The (001) surface of ThOSe (P4/nmm) was studied in the study of adsorption in HSE06 (starting from r2SCAN's structures), where its adsorption energy E_ads of CO calculated with the HSE06 hybrid functional equals -0.44 eV.
a (010)-oriented Cu3I2Cl surface (Cc) was studied in the study of adsorption in HSE06 (starting from r2SCAN+rVV10's structures), where its adsorption energy E_ads of CO calculated with the HSE06 hybrid functional equals -0.60 eV.
Within the study of adsorption in HSE06 (starting from r2SCAN's structures), a (001)-oriented NbSBr surface (I-4m2) is found to have an adsorption energy E_ads of CO calculated with the HSE06 hybrid functional of -0.83 eV.